First-principles data

| formula | symmetry | case | functional | remark | result |
|---|---|---|---|---|---|
| Mg2Pb3S5 | C2/m, No. 12 | bismuth incorporated on the magnesium sublattice, 1 in 6 | r2SCAN meta-GGA | - | unit-cell edge length a 6.855 Å; unit-cell parameter b 3.968 Å; unit cell dimension c 17.43 Å; average distance from the dopant site to its 6 nearest neighbors 2.821 Å; per-atom volume change ΔV/V0 2.386 % |
| NiRuScZn(110) slab | F-43m, No. 216 | 4.3 Å film | DFT (PBEsol) | - | work function 3.54 eV |
| Al2HfSc4(10-11) slab | R-3m, No. 166 | 8.2 Å film | r2SCAN+SOC | doubtful: it includes the strain energy of another functional's geometry | surface energy γ 1.57 J/m^2 |
| CoMoTa6W4 | Imm2, No. 44 | - | PET-OMat-S (machine-learned potential) | - | GH 81.72 GPa; Young's modulus (Voigt–Reuss–Hill average) 219.0 GPa; highest zone-center phonon frequency of the computed cell 223.5 cm^-1; excess enthalpy over a mechanical mixture of Immm Ta6Mo5Co and Immm Ta6W5Co 3.155 meV per atom; VRH Poisson's ratio 0.340; isotropic aggregate VP 4.529 km/s |
| Au5Ga2Ge2(100) slab | C2/m, No. 12 | 10.7 Å film | BEEF-vdW | - | electronic DOS in a window of about ±0.2 eV centered on the Fermi energy 0.390 states/eV per atom |
| LaZn2As2 | - | (10-11) film, about 10 Å thick (on the ordered crystal's own axes), with Ga for the outermost Zn | DFT (PBEsol) | - | nearest-neighbor distance averaged over all atoms 2.645 Å; thickness between the outermost atoms 9.316 Å; distance from a substituted site to the nearest host atom in the film 2.754 Å |
| Cl6IrMgRb | P312, No. 149 | - | HSE06+SOC | - | calculated largest Eg near the Fermi energy 3.561 eV; calculated energy separation between the highest filled and lowest empty states 3.561 eV |
| NiCo2Pd | P3m1 | - | r2SCAN meta-GGA | - | electronic DOS in a window of about ±0.4 eV centered on the Fermi energy 0.844 states/eV per atom; spin polarization near the Fermi level -68.53 %; maximum local spin moment 1.932 μ_B |
| CoSb2-type iridium pernitride | - | aluminum incorporated on the nitrogen sublattice (site 1 of 2), 1 in 24 | DFT-LDA | - | calculated energy separation between the highest filled and lowest empty states 0.076 eV |
| Cu4Hf3Si2(10-10) slab | P-62m, No. 189 | 21.6 Å film | MACE-MPA-0 (machine-learned potential) | - | surface energy γ 2.10 J/m^2 |
| MgRh2 | Fd-3m, No. 227 | - | optB88-vdW | - | electronic DOS in a window of about ±0.4 eV centered on the Fermi energy 1.086 states/eV per atom |
| C2N2TaTi3(11-20) slab | R-3m, No. 166 | 7.6 Å film | r2SCAN meta-GGA | - | surface energy γ 3.30 J/m^2 |
| LiNbO2 (lithium niobite) | P6_3/mmc, No. 194 | platinum incorporated on the niobium sublattice, 1 in 8 | B3PW91 | doubtful: the run may have ended in a false, metastable or unconverged electronic or spin state | calculated largest Eg near the Fermi energy 0.267 eV; calculated energy separation between the highest filled and lowest empty states 0.000 eV; net spin magnetic moment per cell 0.500 μ_B; maximum local spin moment 0.084 μ_B |
| BiSb2ScSe6 | - | isolated sheet | HSE06 hybrid DFT | - | calculated largest Eg near the Fermi energy 1.365 eV; calculated energy separation between the highest filled and lowest empty states 1.365 eV |
| TaNbW2 | Fm-3m | (110) surface, 4.5 Å film | MS1 | doubtful: it includes the strain energy of another functional's geometry | surface energy γ 3.00 J/m^2 |
| Zr2TeSe | Amm2 | - | BEEF-vdW | - | volume per atom 22.3 Å3/atom |
| ordered In0.2Ga0.8P(100) slab | I-4m2, No. 119 | 7.8 Å film | DFT (PBEsol) | - | ionization potential 5.23 eV |
| Mo6NbW | P4/mmm, No. 123 | neutral tungsten vacancy, 32-atom cell | DFT (PBEsol) | - | electronic DOS in a window of about ±0.4 eV centered on the Fermi energy 0.630 states/eV per atom |
| Mo2Ta | Fd-3m, No. 227 | - | DFT (PBEsol) | - | electronic DOS in a window of about ±0.4 eV centered on the Fermi energy 0.970 states/eV per atom; GH 56.78 GPa; Young's modulus (Voigt–Reuss–Hill average) 158.4 GPa; elastic tensor component C11 305.2 GPa; elastic tensor component C12 222.6 GPa; elastic tensor component C44 70.27 GPa |
| AuNb6Ru | Pm-3, No. 200 | copper incorporated on the ruthenium sublattice, 1 in 4 | HISS | - | electronic DOS in a window of about ±0.4 eV centered on the Fermi energy 0.677 states/eV per atom |
| TaNi2Cu | Pmmn | - | r2SCAN meta-GGA | - | electronic DOS in a window of about ±0.4 eV centered on the Fermi energy 0.530 states/eV per atom |
| RhAu8 | I4/mmm | (001) surface, 4.1 Å film | r2SCAN meta-GGA | - | surface energy γ 1.23 J/m^2 |
| Ca2SrZn9 | C2/m, No. 12 | mercury incorporated on the zinc sublattice (site 3 of 3), 1 in 27 | DFT (PBEsol) | - | electronic DOS in a window of about ±0.4 eV centered on the Fermi energy 0.423 states/eV per atom |
| AlTe (aluminum monotelluride) | C2/m, No. 12 | - | rev-vdW-DF2 | - | volume per atom 31.4 Å3/atom |